First-principles data

Compound & Case & Theory & Remark & Insertion energy of the intact molecule from the gas phase to a site beside the bond in the empty glass [eV] \\
\hline
densified amorphous SiO2 & reaction Si-O + HCl → Si-Cl + H-O of one molecule with one Si-O bond, at one 1.64 Å bond picked for a low transition state, with the attacked Si bonded to 4 O, and the leaving O to 2 Si at an angle of 133° to the bond & r2SCAN+rVV10 & not checked against measurements; the glass is a bond-switching model & 0.00 \\
amorphous La2Si2O7 & reaction Si-O + NH3 → Si-NH2 + H-O of one molecule with one Si-O bond, at one 1.71 Å bond picked as typical, with the attacked Si bonded to 4 O, and the leaving O to 2 Si and 1 La at angles of 88° and 127° to the bond & PBE0-D3(BJ) on r2SCAN+rVV10 geometries & not checked against measurements; a learned potential made the glass; other bonds change too; the search is unsure in glasses with a metal; includes a lasting rearrangement of the glass & 0.57 \\
WO$_3$ in non-crystalline form & reaction W-O + HF → W-F + H-O of one molecule with one W-O bond, at a typical 1.69 Å W–O bond, attacked W bonded to 6 O, leaving O bonded to 1 W & rev-vdW-DF2 on r2SCAN+rVV10 geometries & not checked against measurements; a learned potential made the glass; its cells are open ones, with large voids; the search is unsure in glasses with a metal & -0.38 \\